DFT results

formula; case; method; remark; result
oxygen vacancy in 5:1:6 amorphous In-Ga-Zn oxide (In:Ga:Zn cation ratio); EF at the CBM, referenced to ½O2; HISS; "a learned potential made the glass; not checked against measurements"; "spread (σ) between samples of the formation energy at the lowest-energy site, charge state +2 0.40 eV; spread (σ) between samples of the formation energy at the lowest-energy site, charge state 0 0.27 eV"
two-atom system of uncharged As and Ru in free space; energetically lowest electronic state obtained; scalar-relativistic r²SCAN; -; E(next) − E(lowest) for the electron configurations found at R = 2 Å 0.03 eV